First-principles data

Q: What does SevenNet-l3i5+D3(BJ) (machine-learned potential) give for HfSSe (P21/m) (+0.8% [001] uniaxial strain)?
A: The E(ε) − E(0) is 0.434 meV per atom and the uniaxial stress σ (positive in tension) is 0.766 GPa.

Task: estimate the DFT (PBE) result for Mg3SSe2 (P3m1) (-1.5% [11-20] uniaxial strain).
Answer: E(ε) − E(0) 0.926 meV per atom and uniaxial stress σ (positive in tension) -0.764 GPa

Task: estimate the CHGNet 0.3.0 (machine-learned potential) result for KLaZr2O6 (Pmma) ((001) plane strained biaxially by -1.5%).
Answer: E(ε) − E(0) 4.482 meV per atom and average in-plane stress (tensile positive) -3.388 GPa

Task: estimate the PET-MAD-S 1.6 (machine-learned potential) result for WC-type NbN ((0001) plane strained biaxially by -1.5%).
Answer: E(ε) − E(0) 8.965 meV per atom and average in-plane stress (tensile positive) -8.845 GPa

Task: estimate the MACE-MPA-0 (machine-learned potential) result for YLuTa2O8 (C2) ((001) plane strained biaxially by -1.2%).
Answer: E(ε) − E(0) 2.677 meV per atom and average in-plane stress (tensile positive) -2.961 GPa

Q: What does DFT (PBEsol) give for Na2La2Ti3O10 (I4/mmm) ((001) plane strained biaxially by +1.5%)?
A: The E(ε) − E(0) is 4.216 meV per atom and the average in-plane stress (tensile positive) is 3.815 GPa.

Task: estimate the DFT (PBE) result for zinc-blende BP (F-43m) (+2.25% biaxial strain parallel to (001), zero out-of-plane strain).
Answer: E(ε) − E(0) 14.64 meV per atom and average in-plane stress (tensile positive) 8.466 GPa

Task: estimate the r2SCAN meta-GGA result for GaAl2Sb2As (Imm2) ((001) plane strained biaxially by +0.5%).
Answer: E(ε) − E(0) 0.396 meV per atom and average in-plane stress (tensile positive) 0.480 GPa

Q: What does DFT (PBEsol) give for monoclinic HfO2 (P21/c) (-2% [001] uniaxial strain)?
A: The E(ε) − E(0) is 2.925 meV per atom and the uniaxial stress σ (positive in tension) is -3.801 GPa.

Task: estimate the SevenNet-l3i5 (machine-learned potential) result for antifluorite Li2Se (Fm-3m) ((110) plane strained biaxially by +1%).
Answer: E(ε) − E(0) 0.830 meV per atom and average in-plane stress (tensile positive) 0.707 GPa

Q: What does MACE-MPA-0 (machine-learned potential) give for WCr3O8 (Pm) ((001) plane strained biaxially by -1.5%)?
A: The E(ε) − E(0) is 3.012 meV per atom and the average in-plane stress (tensile positive) is -2.837 GPa.

Q: What does PBE+D3 give for ordered Mg0.75Zn0.25O (Pm-3m) ([110] axis strained by +1%, remaining dimensions unchanged)?
A: The E(ε) − E(0) is 0.937 meV per atom and the uniaxial stress σ (positive in tension) is 3.006 GPa.

Task: estimate the PW91 result for MoSiC2 (P63mc) ((0001) plane strained biaxially by +2%).
Answer: E(ε) − E(0) 12.46 meV per atom and average in-plane stress (tensile positive) 8.317 GPa

Q: What does PET-OMat-S (machine-learned potential) give for Heusler Co2MnSi (Fm-3m) (+2.25% [110]/[001] shear strain)?
A: The E(ε) − E(0) is 2.579 meV per atom and the τ_shear is 3.259 GPa.

Task: estimate the PET-OMat-S (machine-learned potential) result for ordered Ge1.5Si1.5N4 (R-3m) (+1.2% [1-100] uniaxial strain).
Answer: E(ε) − E(0) 2.149 meV per atom and uniaxial stress σ (positive in tension) 6.028 GPa

Task: estimate the MACE-MPA-0 (machine-learned potential) result for B3 AlAs (-3% biaxial strain parallel to (001), zero out-of-plane strain).
Answer: E(ε) − E(0) 25.91 meV per atom and average in-plane stress (tensile positive) -6.214 GPa

Q: What does PET-MAD-S 1.6 (machine-learned potential) give for Cd6S3SeTe2 (P3m1) ((0001) plane strained biaxially by +4.5%)?
A: The E(ε) − E(0) is 25.55 meV per atom and the average in-plane stress (tensile positive) is 2.960 GPa.

Task: estimate the DFT (PBE) result for K2SeBr6 (Fm-3m) ([110] axis strained by +1%, remaining dimensions unchanged).
Answer: E(ε) − E(0) 0.132 meV per atom and uniaxial stress σ (positive in tension) 0.175 GPa

Q: What does PET-MAD-S 1.6 (machine-learned potential) give for Bi2Se3O10 (C2/c) (-3.6% biaxial strain parallel to (001), zero out-of-plane strain)?
A: The E(ε) − E(0) is 10.79 meV per atom and the average in-plane stress (tensile positive) is -3.655 GPa.

Task: estimate the DFT (PBEsol) result for Cd2ZnS3 (C2) (+2% biaxial strain in the (001) plane, other dimensions held) (remark: doubtful).
Answer: E(ε) − E(0) 7.499 meV per atom

Task: estimate the Tersoff (force field) result for ordered Ge0.625Si0.375 (P3m1) ((0001) plane strained biaxially by -1.2%).
Answer: E(ε) − E(0) 3.893 meV per atom and average in-plane stress (tensile positive) -2.447 GPa

Task: estimate the GFN1-xTB (tight binding) result for 14H-SiC (P3m1) (-1.6% biaxial strain in the (0001) plane).
Answer: E(ε) − E(0) 9.136 meV per atom and average in-plane stress (tensile positive) -8.306 GPa

Q: What does DFT (PBE) give for wolframite-type ScTaO4 (-1.5% [100] uniaxial strain)?
A: The E(ε) − E(0) is 1.395 meV per atom and the uniaxial stress σ (positive in tension) is -2.288 GPa.

Q: What does PET-OMat-S (machine-learned potential) give for Cu2InScO4 (P-3m1) (+1.5% biaxial strain parallel to (11-20), zero out-of-plane strain)?
A: The E(ε) − E(0) is 6.472 meV per atom and the average in-plane stress (tensile positive) is 4.896 GPa.

Task: estimate the r2SCAN meta-GGA result for Ba2ZrPbO6 (Fm-3m) (+1.5% biaxial strain in the (111) plane, other dimensions held).
Answer: E(ε) − E(0) 6.372 meV per atom and average in-plane stress (tensile positive) 4.725 GPa

Task: estimate the MACE-MPA-0 (machine-learned potential) result for Rb3Cl2Br (P-6m2) (+1.2% uniaxial strain along [0001]).
Answer: E(ε) − E(0) 0.511 meV per atom and uniaxial stress σ (positive in tension) 0.351 GPa

Q: What does r2SCAN meta-GGA give for PtFe (R-3m) ((0001) plane strained biaxially by -2%) (remark: not the ground state; doubtful: it includes the strain energy of another functional's geometry)?
A: The E(ε) − E(0) is 46.78 meV per atom.

Task: estimate the DFT (PBEsol) result for YSc2In3N6 (P3m1) (+2% biaxial strain parallel to (0001), zero out-of-plane strain) (remark: doubtful).
Answer: E(ε) − E(0) 13.59 meV per atom

Task: estimate the SevenNet-l3i5 (machine-learned potential) result for C15 ZrV2 (Fd-3m) (+0.5% biaxial strain in the (110) plane).
Answer: E(ε) − E(0) 0.025 meV per atom and average in-plane stress (tensile positive) 0.030 GPa

Q: What does AM05 give for ordered Sn0.875Si0.125 (P3m1) ((0001) plane strained biaxially by +1.5%)?
A: The E(ε) − E(0) is 4.111 meV per atom and the average in-plane stress (tensile positive) is 1.371 GPa.

Q: What does SevenNet-0 (machine-learned potential) give for FeNi5O6 (C2/m) (+2% biaxial strain in the (001) plane, other dimensions held) (remark: not the ground state)?
A: The E(ε) − E(0) is 7.459 meV per atom and the average in-plane stress (tensile positive) is 6.305 GPa.

Task: estimate the PET-MAD-S 1.6 (machine-learned potential) result for ordered Mg0.5Zn0.5O (C2/m) (+3% biaxial strain parallel to (001), zero out-of-plane strain).
Answer: E(ε) − E(0) 19.77 meV per atom and average in-plane stress (tensile positive) 10.28 GPa